Q: What does optB88-vdW on rev-vdW-DF2 geometries give for an ordered monolayer of the carboxylic acid C11H5F17O2 (R-COOH → RCOO* + H*, R = 1H,1H,2H,2H-perfluorodecyl, H* on a surface anion) on pristine (0001) face of the α polymorph of Al2O3 (packing density 3.41 molecules/nm², 2 per supercell) (remark: not checked against measurements; includes a rearrangement of the surface)?
A: The ΔE_rxn per molecule (vs uncoated surface + gas, negative if favourable) is -3.56 eV.

Task: estimate the rev-vdW-DF2 result for an ordered monolayer of the amine C18H39N (R-NH2 → RNH2*, R = octadecyl) on unmodified molybdenum (110) (packing density 3.58 molecules/nm², 1 per supercell) (remark: not checked against measurements).
Answer: ΔE_rxn per molecule (vs uncoated surface + gas, negative if favourable) -2.64 eV, ΔE_rxn per unit area (vs uncoated surface + gas, negative if exothermic) -9.4 eV/nm² and work function of the bare surface 4.86 eV

Task: estimate the r2SCAN+rVV10 on rev-vdW-DF2 geometries result for an ordered monolayer of the alkyne C8H6 (R-C≡CH → RCC* + ½ H2, R = phenyl) on unmodified copper (111) (packing density 3.64 molecules/nm², 1 per supercell) (remark: not checked against measurements).
Answer: ΔE_rxn per molecule (vs uncoated surface + gas, negative if favourable) -1.33 eV and work function of the bare surface 4.95 eV

Q: What does r2SCAN+rVV10 on rev-vdW-DF2 geometries give for an ordered monolayer of the phosphonic acid C10H6F17O3P (R-PO(OH)2 → RPO3H* + H*, R = 1H,1H,2H,2H-perfluorodecyl, H* on a surface anion) on anatase-type TiO2 with a clean exposed (101) plane (packing density 3.45 molecules/nm², 2 per supercell) (remark: not checked against measurements)?
A: The ΔE_rxn per molecule (vs uncoated surface + gas, negative if favourable) is -3.14 eV.

Q: What does BEEF-vdW on rev-vdW-DF2 geometries give for an ordered monolayer of the amine C12H27N (R-NH2 → RNH2*, R = dodecyl) on pristine Cu2O(111) (packing density 3.23 molecules/nm², 1 per supercell) (remark: not checked against measurements; a non-stoichiometric surface may be more stable; includes a rearrangement of the surface)?
A: The ΔE_rxn per molecule (vs uncoated surface + gas, negative if favourable) is -2.20 eV.

Task: estimate the r2SCAN+rVV10 on rev-vdW-DF2 geometries result for an ordered monolayer of the alkene C13H26 (Si-H* + R-CH=CH2 → Si-CH2CH2R*, R = undecyl) on H–Si(111) (one H on each surface Si) (packing density 3.13 molecules/nm², 2 per supercell) (remark: not checked against measurements).
Answer: ΔE_rxn per molecule (vs uncoated surface + gas, negative if favourable) -2.28 eV

Task: estimate the rev-vdW-DF2 result for an ordered monolayer of the amine C12H27N (R-NH2 → RNH2*, R = dodecyl) on pristine m-HfO2(-111) (packing density 2.29 molecules/nm², 1 per supercell) (remark: not checked against measurements).
Answer: ΔE_rxn per molecule (vs uncoated surface + gas, negative if favourable) -2.33 eV and ΔE_rxn per unit area (vs uncoated surface + gas, negative if exothermic) -5.3 eV/nm²